DFT results

O adsorbed on monolayer Mo on Ag/Au(111) was studied in the mean of r2SCAN and BEEF-vdW, where its O adsorption energy at 1/4 ML coverage equals -4.82 eV, its work function change at 1/4 ML equals -0.59 eV and its E(swapped) − E(unswapped) for the top two layers under oxygen equals 1.3 eV atom⁻¹.

Within r2SCAN (our DFT code, free layers: 2, k points: 12, layers: 6), the O/Sc(0001) system at an applied strain of +2.2% is found to have an O adsorption energy at 1/4 ML coverage of -6.90 eV and a work function change at 1/4 ML of -0.05 eV.

O adsorbed on monolayer Ru on Ir(111) under +8% strain was studied in BEEF-vdW (Quantum ESPRESSO), where its O adsorption energy at 1/4 ML coverage equals -3.00 eV, its adsorption energy of oxygen on increasing the coverage from 1/4 to 1/2 ML equals -2.32 eV, its work function change at 1/4 ML equals 0.26 eV and its frequency of the oxygen vibration normal to the surface at 1/4 ML coverage equals 384 cm-1.

Within PET-MAD (a learned potential), oxygen on +5%-strained Os_ML/Ag/Pt(111) is found to have an O adsorption energy at 1/4 ML coverage of -5.68 eV, an adsorption energy of oxygen on increasing the coverage from 1/4 to 1/2 ML of -3.91 eV, a differential O chemisorption energy (1/2 → 1 ML) of -3.05 eV and a frequency of the oxygen vibration normal to the surface at 1/4 ML coverage of 321 cm-1.

the O/Mo(110) system at an applied strain of -3% was studied in the mean of r2SCAN and BEEF-vdW, where its O adsorption energy at 1/4 ML coverage equals -4.18 eV, its adsorption energy of oxygen on increasing the coverage from 1/4 to 1/2 ML equals -3.80 eV, its work function change at 1/4 ML equals 0.06 eV, its frequency of the oxygen vibration normal to the surface at 1/4 ML coverage equals 506 cm-1 and its E(swapped) − E(unswapped) for the top two layers under oxygen equals 0.00 eV atom⁻¹.

the O/Ti(0001) system at an applied strain of +3% was studied in RPA (VASP), where its O adsorption energy at 1/4 ML coverage equals -6.03 eV.

O* on Tc_ML/Ru/Tc(0001) was studied in PET-MAD (a learned potential), where its O adsorption energy at 1/4 ML coverage equals -4.54 eV, its adsorption energy of oxygen on increasing the coverage from 1/4 to 1/2 ML equals -4.33 eV, its differential O chemisorption energy (1/2 → 1 ML) equals -4.02 eV and its frequency of the oxygen vibration normal to the surface at 1/4 ML coverage equals 518 cm-1.

oxygen on Ni(111) at -3% strain was studied in r2SCAN (VASP), where its O adsorption energy at 1/4 ML coverage equals -2.30 eV, its work function change at 1/4 ML equals 0.86 eV and its frequency of the oxygen vibration normal to the surface at 1/4 ML coverage equals 557 cm-1.

Within r2SCAN (VASP), O adsorbed on monolayer Ni on Cu(111) under +7.5% strain is found to have an O adsorption energy at 1/4 ML coverage of -3.25 eV, an adsorption energy of oxygen on increasing the coverage from 1/4 to 1/2 ML of -2.70 eV, a work function change at 1/4 ML of 0.54 eV and a frequency of the oxygen vibration normal to the surface at 1/4 ML coverage of 394 cm-1.

oxygen on -3%-strained Re_ML/Os/W(110) was studied in PET-MAD (a learned potential), where its O adsorption energy at 1/4 ML coverage equals -4.97 eV, its adsorption energy of oxygen on increasing the coverage from 1/4 to 1/2 ML equals -4.12 eV, its differential O chemisorption energy (1/2 → 1 ML) equals -3.38 eV and its frequency of the oxygen vibration normal to the surface at 1/4 ML coverage equals 486 cm-1.

atomic oxygen on an Os monolayer on Ir/Os(0001) at a strain of +4% was studied in r2SCAN (our DFT code), where its O adsorption energy at 1/4 ML coverage equals -3.26 eV, its adsorption energy of oxygen on increasing the coverage from 1/4 to 1/2 ML equals -2.56 eV, its work function change at 1/4 ML equals -0.07 eV and its frequency of the oxygen vibration normal to the surface at 1/4 ML coverage equals 467 cm-1.

the O/Ag(111) system at an applied strain of +3% was studied in BEEF-vdW (Quantum ESPRESSO), where its O adsorption energy at 1/4 ML coverage equals -0.314 eV, its adsorption energy of oxygen on increasing the coverage from 1/4 to 1/2 ML equals 0.538 eV, its work function change at 1/4 ML equals 1.2 eV and its frequency of the oxygen vibration normal to the surface at 1/4 ML coverage equals 314 cm-1.

Within PET-MAD (a learned potential), oxygen on a monolayer of Ir on W on Ru(0001) at +2.5% strain is found to have an O adsorption energy at 1/4 ML coverage of -2.26 eV, an adsorption energy of oxygen on increasing the coverage from 1/4 to 1/2 ML of -1.82 eV, a differential O chemisorption energy (1/2 → 1 ML) of -0.767 eV and a frequency of the oxygen vibration normal to the surface at 1/4 ML coverage of 467 cm-1.

the O/Re(0001) system at an applied strain of -2% was studied in BEEF-vdW (Quantum ESPRESSO), where its O adsorption energy at 1/4 ML coverage equals -3.41 eV, its adsorption energy of oxygen on increasing the coverage from 1/4 to 1/2 ML equals -3.33 eV, its work function change at 1/4 ML equals 0.25 eV and its frequency of the oxygen vibration normal to the surface at 1/4 ML coverage equals 533 cm-1.

Within HSE06 (VASP), the O/Tc(0001) system at an applied strain of -3% is found to have an O adsorption energy at 1/4 ML coverage of -3.45 eV, an adsorption energy of oxygen on increasing the coverage from 1/4 to 1/2 ML of -3.20 eV and a work function change at 1/4 ML of 0.33 eV.

Within r2SCAN (VASP), oxygen on +9.5%-strained Mg_ML/Pd/Pt(111) is found to have an O adsorption energy at 1/4 ML coverage of -4.07 eV, an adsorption energy of oxygen on increasing the coverage from 1/4 to 1/2 ML of -3.92 eV, a differential O chemisorption energy (1/2 → 1 ML) of -3.26 eV and a frequency of the oxygen vibration normal to the surface at 1/4 ML coverage of 360 cm-1.

oxygen on a monolayer of Al on V(110) was studied in r2SCAN (VASP), where its O adsorption energy at 1/4 ML coverage equals -4.36 eV, its adsorption energy of oxygen on increasing the coverage from 1/4 to 1/2 ML equals -4.33 eV, its differential O chemisorption energy (1/2 → 1 ML) equals -4.81 eV, its work function change at 1/4 ML equals 0.18 eV and its frequency of the oxygen vibration normal to the surface at 1/4 ML coverage equals 431 cm-1.

the O/Pd(111) system at an applied strain of +4% was studied in the mean of r2SCAN and BEEF-vdW, where its O adsorption energy at 1/4 ML coverage equals -1.52 eV, its adsorption energy of oxygen on increasing the coverage from 1/4 to 1/2 ML equals -0.921 eV, its frequency of the oxygen vibration normal to the surface at 1/4 ML coverage equals 390 cm-1 and its E(swapped) − E(unswapped) for the top two layers under oxygen equals 0.00 eV atom⁻¹.

O adsorbed on monolayer Ti on Ru(0001) under +3% strain was studied in PET-MAD (a learned potential), where its O adsorption energy at 1/4 ML coverage equals -6.70 eV, its adsorption energy of oxygen on increasing the coverage from 1/4 to 1/2 ML equals -6.60 eV, its differential O chemisorption energy (1/2 → 1 ML) equals -6.01 eV and its frequency of the oxygen vibration normal to the surface at 1/4 ML coverage equals 513 cm-1.

Within the mean of r2SCAN and BEEF-vdW, O adsorbed on monolayer Al on Rh(111) under +0.7% strain is found to have an O adsorption energy at 1/4 ML coverage of -4.73 eV, an adsorption energy of oxygen on increasing the coverage from 1/4 to 1/2 ML of -4.63 eV, a differential O chemisorption energy (1/2 → 1 ML) of -4.82 eV, a work function change at 1/4 ML of 0.27 eV, a frequency of the oxygen vibration normal to the surface at 1/4 ML coverage of 479 cm-1 and an E(swapped) − E(unswapped) for the top two layers under oxygen of 0.97 eV atom⁻¹.

Within r2SCAN (our DFT code), O adsorbed on monolayer Re on Ir(111) under -3.5% strain is found to have an O adsorption energy at 1/4 ML coverage of -3.23 eV, an adsorption energy of oxygen on increasing the coverage from 1/4 to 1/2 ML of -3.15 eV, a differential O chemisorption energy (1/2 → 1 ML) of -2.86 eV and a frequency of the oxygen vibration normal to the surface at 1/4 ML coverage of 568 cm-1.

the O/Hf(0001) system at an applied strain of +1% was studied in the mean of r2SCAN and BEEF-vdW, where its O adsorption energy at 1/4 ML coverage equals -6.26 eV, its adsorption energy of oxygen on increasing the coverage from 1/4 to 1/2 ML equals -6.09 eV, its differential O chemisorption energy (1/2 → 1 ML) equals -5.36 eV, its work function change at 1/4 ML equals -0.29 eV, its frequency of the oxygen vibration normal to the surface at 1/4 ML coverage equals 439 cm-1 and its E(swapped) − E(unswapped) for the top two layers under oxygen equals 0.00 eV atom⁻¹.

O_ads on Ir(111) covered with one monolayer of Hf was studied in PET-MAD (a learned potential), where its O adsorption energy at 1/4 ML coverage equals -5.89 eV, its adsorption energy of oxygen on increasing the coverage from 1/4 to 1/2 ML equals -5.06 eV, its differential O chemisorption energy (1/2 → 1 ML) equals -4.78 eV and its frequency of the oxygen vibration normal to the surface at 1/4 ML coverage equals 568 cm-1.

the O/Ru(0001) system at an applied strain of -2% was studied in the mean of r2SCAN and BEEF-vdW, where its O adsorption energy at 1/4 ML coverage equals -2.73 eV, its adsorption energy of oxygen on increasing the coverage from 1/4 to 1/2 ML equals -2.18 eV, its differential O chemisorption energy (1/2 → 1 ML) equals -1.51 eV, its work function change at 1/4 ML equals 0.25 eV, its frequency of the oxygen vibration normal to the surface at 1/4 ML coverage equals 498 cm-1 and its E(swapped) − E(unswapped) for the top two layers under oxygen equals 0.00 eV atom⁻¹.